* MgHfIrAl (F-43m): PBEsol+D3(BJ)-ATM electron effective mass 1.24 m₀
* Sc2Ni2Zn (Immm): MACE-MPA-0 (machine-learned potential) bulk modulus B 95 GPa
* WMoPt4 (P4/mmm), +0.8% uniaxial strain along [001]: HSE (remark: without LO-TO splitting) highest phonon wavenumber at q = 0 (without LO–TO splitting) 242 cm⁻¹
* Mg2Hg2Se3Te (P3m1, no. 156), +1% biaxial strain in the (0001) plane: HSEsol calculated Eg^dir 0.786 eV, ΔE vs. the undeformed cell 1.535 meV/atom, mean biaxial stress (tension positive) 0.846 GPa
* MgZnO2 (P4/mmm), +0.5% uniaxial strain along [110]: GGA-PBEsol volume per atom 9.6 Å³ per atom
* Na2SnTeO6 (R3, no. 146), +2% uniaxial strain along [0001]: HSE06+BSE exciton binding energy (lowest direct state) 0.880 eV, 589 nm refractive index with excitonic contributions included 1.901
* Ca2MgO3 (Immm, no. 71): GGA-PBEsol calculated Eg^dir 4.242 eV
* NaHCl2 (Pnnm, no. 58): GGA-PBEsol largest normal-mode wavenumber at the simulation cell's Brillouin-zone center 1144 cm⁻¹
* CrPtPdCu (F222, no. 22): HSE volume per atom 14.2 Å³ per atom
* ZrS2 (zirconium disulphide) (R-3m, no. 166), +1.5% biaxial strain in the (0001) plane: HSE06+D3(BJ) calculated band gap 1.62 eV; vs experimental value: unstrained ZrS2 (C6, P-3m1): band gap = 1.68 eV (indirect)
* TiPt6Si4 (P-6m2, no. 187): mBEEF volume per atom 14.5 Å³ per atom
* SrTiO3 (strontium titanium trioxide) (R-3, no. 148), +3% biaxial strain in the (10-10) plane: TASK calculated Eg^dir 4.513 eV; vs experimental value: unstrained SrTiO3 (cubic perovskite, Pm-3m): smallest direct gap = 3.75 eV
* Zr3V3SiAs2 (P-62m, no. 189): MS-PBEl (remark: doubtful: it includes the strain energy of another functional's geometry) heat of formation -0.86 eV atom⁻¹
* SrAgZn2Al (Imm2, no. 44): SCAN (remark: doubtful: it includes the strain energy of another functional's geometry) heat of formation -0.28 eV atom⁻¹
* PtNi2Al3 (P4/mmm): GAM volume per atom 13.0 Å³ per atom
* Mo3WO12 (Pm): MVS (remark: doubtful) directionally averaged hole effective mass (harmonic mean) 1.498 m₀